Computed values

| crystal | symmetry | functional | remark | E<sub>f</sub> [eV/atom] |
|---|---|---|---|---|
| tetragonal BaAu<sub>2</sub>InSn intermetallic | I-4m2 | HSE06 | - | -0.57 |
| monoclinic K<sub>3</sub>Al<sub>2</sub>GaSb<sub>3</sub>H<sub>3</sub> | Cm | MACE-MPA-0+D3(BJ) (machine-learned potential) | - | -0.36 |
| tetragonal cesium cadmium oxide Cs<sub>2</sub>CdO<sub>2</sub> | I4/mmm | PBEsol | - | -1.11 |
| trigonal Sc<sub>3</sub>HfSb<sub>2</sub>C<sub>2</sub> | P3m1 | PBEsol | - | -0.82 |
| cubic ScNbCr<sub>4</sub> intermetallic | F-43m | RPA@r2SCAN | - | -0.03 |
| rhombohedral Cu<sub>3</sub>SbTeS<sub>3</sub> | R3m | r2SCAN | - | -0.23 |
| hexagonal Ti<sub>2</sub>PtNiAl<sub>2</sub> intermetallic | P-6m2 | RPA@r2SCAN | - | -0.69 |
| monoclinic In<sub>5</sub>GaN<sub>2</sub>Bi<sub>4</sub> | C2 | PBEsol | - | 0.14 |
| In3BN2P2 | Pm | rSCAN | doubtful: it includes the strain energy of another functional's geometry | -0.12 |
| tetragonal SrMg<sub>2</sub>PAs | I4mm | LDA | - | -0.88 |
| orthorhombic scandium gallium nitride Sc<sub>2</sub>GaN<sub>3</sub> | Pmmm | HSE06 | - | -1.37 |
| HfW2AlN4 | P3m1 | PBEsol | - | -0.69 |